{"formula": "ScAl2 intermetallic", "sg": "P63/mmc", "xc": "r2SCAN meta-GGA", "mean atoms-in-molecules (AIM) basin volume for Sc [Å³]": 12.8, "mean atoms-in-molecules (AIM) basin volume for Al [Å³]": 20.6}
{"formula": "sodium lanthanum yttrium sulfide (Na3La2YS6)", "sg": "C2/m", "xc": "r2SCAN meta-GGA", "mean net atomic charge of Na from Bader analysis [e]": 0.87, "mean net atomic charge of La from Bader analysis [e]": 1.91, "mean net atomic charge of Y from Bader analysis [e]": 2.04, "mean net atomic charge of S from Bader analysis [e]": -1.41}
{"formula": "C13H18N4S", "sg": "P-1", "xc": "r2SCAN+rVV10", "pressure coefficient of the band gap dE_g/dP [meV/GPa]": -29.9, "calculated ∂Eg/∂(ln V) [eV]": 0.31, "calculated derivative of the smallest direct gap with respect to ln V [eV]": 0.27, "incompressibility K [GPa]": 10.5}
{"formula": "Y3MgAgAu2In2", "sg": "Amm2", "xc": "r2SCAN meta-GGA", "density of states at the Fermi level with spin-orbit coupling [per eV per atom]": 0.52}